Simulation summary

At the HSE06 on r2SCAN geometries level, an O atom (bonded to 1 In, 1 Ga and 1 Zn; 2.57 Å from the defect) at interstitial H (charge -1; as H on metal; nearest metals Zn at 1.7 Å, Zn at 1.7 Å, Ga at 2.8 Å, Ga at 3.0 Å and Ga at 3.4 Å) in amorphous In-Ga-Zn oxide (In:Ga:Zn = 1:3:2) (remark: such values missed their lab check; a learned potential made the glass; usually not the lowest form at this charge) shows a nuclear quadrupole coupling constant C_Q of ¹⁷O of 4.96 MHz.
At the HSE06 on r2SCAN geometries level, an O atom (bonded to 1 Ga and 2 Zn; 2.81 Å from the defect) at interstitial H (charge +1; as a hydroxyl; nearest metals In at 2.3 Å, Zn at 2.4 Å, Zn at 2.4 Å, Ga at 2.7 Å and In at 2.8 Å) in amorphous InGaZnO4 generated with a cooling rate of 3 K/ps (remark: such values missed their lab check; a learned potential made the glass; includes a lasting rearrangement of the glass) shows a nuclear quadrupole coupling constant C_Q of ¹⁷O of 3.71 MHz.